Calculated properties

pair of neutral C and Pb atoms in vacuum, lowest electronic state found, relative to the separated-atom limit
functional: scalar-relativistic LDA
remark: not checked against measurements; lacks spin-orbit coupling, which matters here
energy relative to the separated atoms at R = 0.8 Å: 155.3 eV
energy relative to the separated atoms at R = 0.9 Å: 94.51 eV
energy relative to the separated atoms at R = 1 Å: 57.92 eV
energy relative to the separated atoms at R = 1.1 Å: 35.09 eV
energy relative to the separated atoms at R = 1.2 Å: 20.51 eV
energy relative to the separated atoms at R = 1.3 Å: 11.13 eV